First-principles data

| Crystal | Symmetry | Case | Method | Result |
|---|---|---|---|---|
| Mo3BaO10 | P21/c | (100) surface plane, outermost layer 2 O, subsurface O, from the bulk band edges | r2SCAN meta-GGA | electron affinity 4.86 eV |
| CuLa3O2S3 | Pnma | H in an interstitial position (H(i)) | HSE06 hybrid DFT | transition level above valence band (+1/-1) 1.25 eV; transition level below conduction band (+1/-1) 0.57 eV |
| V2O5 | Cmcm | Ti at the vanadium position (Ti(V)) | r2SCAN+rVV10 with HSE06 band edges | zero phonon line (electron capture at charge 0) 1.91 eV; relaxation energy (electron capture at charge 0) 1.25 eV; mean phonon energy (electron capture at charge 0) 75 meV; lower bound on the Huang Rhys factor (electron capture at charge 0) 16.5; classical barrier to nonradiative capture (electron capture at charge 0) 0.09 eV |
| bixbyite In2O3 | - | Ga at the In position paired with Ga at the In position (GaIn–GaIn) | HSE06 hybrid DFT | binding energy (positive if they attract) (Fermi level at the host's own trapped hole's level) 0.07 eV; binding energy (positive if they attract) (Fermi level at mid-gap) -0.13 eV; binding energy (positive if they attract) (Fermi level at the conduction band's bottom) -0.13 eV; binding energy (positive if they attract) (between neutral defects) -0.13 eV |